First-principles data

RPBE ΔSCF on r²SCAN+rVV10 geometries run on structurally distorted (100)-oriented cubic TaN with a bare surface, Mo atom (bonded to 5 Cl, and to N and 2 Ta of the surface) of intact adsorbed MoCl5, surface coverage 0.65 nm⁻² (remark: not checked against measurements; the thin slab distorts; the surface is metastable, as it has a lower form; may be in another magnetic state; the slab is probably too thin, so it may be 0.4 eV off; less sure for a transition metal in a compound) finished: core-level Mo 3d5/2 binding-energy shift (relative to Mo bonded to 6 C in gaseous hexacarbonylmolybdenum, after adding the adsorbate-free surface's work function) = -3.24 eV
RPBE ΔSCF on r²SCAN+rVV10 geometries run on clean (111) surface of palladium, Mo atom (in C5MoO5; bonded to 4 C and O, and to 2 Pd of the surface) of reacted Mo(CO)6 (split into C5MoO5 (on Pd) and CO (on Pd)), surface coverage 0.95 nm⁻² (remark: not checked against measurements; other products may be lower; less sure for a transition metal in a compound) finished: core-level Mo 3d5/2 binding-energy shift (relative to Mo bonded to 6 C in gaseous hexacarbonylmolybdenum, after adding the adsorbate-free surface's work function) = -1.98 eV